compound & symmetry & case & method & remark & ionization energy [eV] & experiment \\
\hline
GaS (gallium monosulfide) & P6$_3$mc & isolated sheet, 3 layers & LDA & - & 5.93 & GaS (P63/mmc): ionisation energy 6.5 eV \\
monoclinic gallium sesquioxide(1 0 0) surface & - & 17.7 Å film & PBE+D3(BJ) & - & 6.92 & - \\
monoclinic InSe & C2/m & sheet, 4 layers & PBE+D3(BJ) & - & 5.43 & - \\
InTe (indium(II) telluride) & P$\bar{6}$m2 & isolated sheet, 1 layer & PBEsol & - & 5.45 & - \\
InI (indium monoiodide) & Cmcm & (0 0 1) surface plane, 7.0 Å film & HSE06 & - & 5.57 & - \\
YAl4N5 & C2/m & (100) surface, 17.4 Å film & PBEsol & - & 5.10 & - \\
rock-salt lithium iodide(1 1 0) surface & - & 6.3 Å film & RPBE & - & 5.43 & LiI (Fm-3m): ionisation energy 7.3 eV (photoemission threshold) \\
zinc-blende indium monophosphide(1 1 0) surface & F$\bar{4}$3m & 8.3 Å film & LDA & - & 5.35 & ionisation energy 5.69 eV (zincblende, (110) face, 300 K, photoemission) \\
YAlO$_3$ (yttrium monoaluminate) & R$\bar{3}$c & (11$\bar{2}$0) surface plane, 5.3 Å film & r²SCAN & - & 6.57 & - \\
Ga$_2$AlAs$_3$ (gallium aluminum arsenide) & P3m1 & (11$\bar{2}$0) surface plane, 4.0 Å film & r²SCAN+D3(BJ) & - & 5.62 & - \\
w-boron nitride(10$\bar{1}$0) surface & P6$_3$mc & 6.6 Å film & PW91 & - & 5.80 & - \\
ordered Mg$_{0.5}$Zn$_{0.5}$O(1 1 0) surface & P4/mmm & 8.5 Å film & PBEsol+D3(BJ) & - & 4.40 & - \\
Al3PAs2 & Imm2 & (010) surface, 6.0 Å film & HSE06@PBE & - & 5.98 & - \\
Sb4Se3Te3 & C2/m & sheet, 2 layers & HSE06 & - & 5.12 & - \\
zinc-blende GaN & F-43m & (110) surface, 8.0 Å film & PBEsol & - & 5.67 & GaN (P63mc): ionisation energy 7.5 eV (p-type; sum of electron affinity and band gap) \\
W2Se3S & Cm & sheet, 1 layer & LDA & doubtful & 5.67 & - \\
Ga$_3$As$_2$P(1 0 0) surface & I$\bar{4}$m2 & 4.0 Å film & LDA & - & 5.45 & - \\
Hf$_2$SnO$_6$ (hafnium tin oxide) & - & isolated sheet & PBE & - & 8.17 & - \\
LaSiGeTaO$_8$(1 0 0) surface & I$\bar{4}$m2 & 10.4 Å film & rSCAN & - & 7.22 & - \\
MgAl$_2$N$_2$ (magnesium aluminum nitride) & R$\bar{3}$m & (11$\bar{2}$0) surface plane, 6.1 Å film & PBE & - & 3.96 & - \\
germanium-III(0 0 1) surface & - & 8.9 Å film, hydrogen-capped & PBE & - & 5.14 & - \\
YF$_3$ (yttrium(III) fluoride) & Pnma & (0 1 0) surface plane, 10.4 Å film & PBE & - & 9.13 & - \\
Al$_2$NP(11$\bar{2}$0) surface & P3m1 & 3.5 Å film & HSE06 & - & 6.33 & - \\
ordered Sn$_{0.4}$Ge$_{0.6}$Se$_{0.2}$Te$_{0.8}$(0 1 0) surface & Cm & 6.3 Å film & PBEsol & doubtful: the k-mesh, or the interpolation on it, may be too coarse & 4.60 & - \\
ZrSSe & P3m1 & sheet, 3 layers & LDA & doubtful & 5.99 & - \\
antifluorite dilithium sulfide(1 1 0) surface & - & 6.1 Å film & WC & - & 5.36 & - \\
In3PAs2 & P3m1 & (11-20) surface, 8.5 Å film & PBE & - & 4.92 & - \\
wurtzite indium mononitride(11$\bar{2}$0) surface & - & 7.1 Å film & PBE & - & 5.34 & - \\
CuPt-ordered Ga$_{0.5}$Al$_{0.5}$As(11$\bar{2}$0) surface & R3m & 4.0 Å film & HSE06@PBE & - & 5.81 & - \\
stishovite (silicon(IV) oxide) & - & (1 0 0) surface plane, 6.3 Å film & HSEsol & - & 10.07 & SiO2 (amorphous): ionisation energy 9.4 eV \\
ordered Ge$_{0.5}$Si$_{0.5}$O$_2$(0 0 1) surface & P2$_1$/c & 4.7 Å film & PBE+D3(BJ) & - & 8.27 & - \\
MgY$_2$C$_2$ (magnesium yttrium carbide) & P$\bar{6}$m2 & (11$\bar{2}$0) surface plane, 7.5 Å film & r²SCAN & - & 2.86 & - \\